Simulation summary

BaSr3SeTe3 in Amm2, +1% biaxial strain in the (010) plane by GLLB-SC (remark: doubtful) -> mean electron mass 0.39 m_e
SrW2O6 in C2/m by PET-MAD-S 1.6 (machine-learned potential) -> volume 14.0 Å³/atom
CuSi in Immm by DFT-LDA -> density of states within about 0.2 eV of the Fermi level 0.254 states/eV per atom, mean Fermi velocity 8.646 10⁵ m/s
tetragonal CrNb2CN2 in #139 by PBEsol+SOC -> net moment 0.29 μB/atom
trigonal Os2Co3Ge in #164 by DFT-LDA -> density of states within about 0.2 eV of the Fermi level 1.301 states/eV per atom, spin polarisation near the Fermi level -7.81 %, largest spin moment on one atom 0.246 μB
InNi4Ga3 in R-3m, +4.5% uniaxial strain along [11-20] by PET-OMat-S (machine-learned potential) -> energy relative to the unstrained cell 8.864 meV/atom, uniaxial stress, positive in tension 4.703 GPa
tetragonal AgAsF4 in #123 by DFT (PBEsol) -> median energy of the optical transitions 6.590 eV
tetragonal Cu9Zn2Ge in #123 by DFT (PBEsol) -> volume 11.9 Å³/atom
orthorhombic B7N3P3As in #44, at 12 GPa by GFN1-xTB (tight binding) -> volume 9.0 Å³/atom
gray As by DFT-LDA -> lowest optical phonon at the zone centre (negative if imaginary) 164.3 cm⁻¹
Hf2ZrTiN4 in C2/m, +3% biaxial strain in the (100) plane by r2SCAN meta-GGA -> density of states within about 0.2 eV of the Fermi level 0.373 states/eV per atom, mean in-plane stress, positive in tension 14.18 GPa
CsCoBr3 in P63/mmc by PBEsol+DMFT (remark: doubtful: the run may have ended in a false, metastable or unconverged electronic or spin state) -> calculated band gap 3.52 eV
cubic CoRhAl in #216, in the unit cell of CoCuAl by SOGGA -> net moment 0.63 μB/atom
orthorhombic Sc4S in #64 by DFT (PBEsol) -> energy of formation -0.71 eV/atom
hexagonal LaSeF in #194, biaxially strained by +2% in the (0001) plane by r2SCAN+D3(BJ) -> volume 21.5 Å³/atom
tetragonal Pd10InHgSe2 in #139 by r2SCAN meta-GGA -> volume 16.6 Å³/atom